Computed values

crystal	space group	method	remark	result
Mg₂Cd₃HgSe₆	P3m1	LDA	-	electron band mass 0.05 m0
ordered TaSi₀.₅Ge₀.₅	Cmmm	r²SCAN	-	density ρ 11.88 g cm⁻³; mean nearest-neighbour distance 2.583 Å; unit cell dimension a 3.577 Å; b lattice parameter 4.763 Å; unit-cell parameter c 7.592 Å; average distance from the Ta site to its 12 nearest neighbors 2.877 Å
Ta₂VSi₂Ge	Cmmm	r²SCAN+D3(BJ)	-	average volume per atom 14.8 Å3/atom
SrCaAu2Ga2	P-3m1	HSE06	without LO-TO splitting	highest optical phonon frequency at Γ 202 cm-1